Calculated properties

Q: What does r²SCAN give for Sn-on-Ga substitutional defect near the amorphous Al2O3/amorphous InGa3Zn2O8 heterointerface (2.2 Å into the amorphous InGa3Zn2O8 from interface 1, at a site bonded to 4 O) (remark: one site in one model; shallow levels aren't counted)?
A: The q for E_VBM ≤ EF ≤ E_CBM in a-InGa3Zn2O8 is 1 e.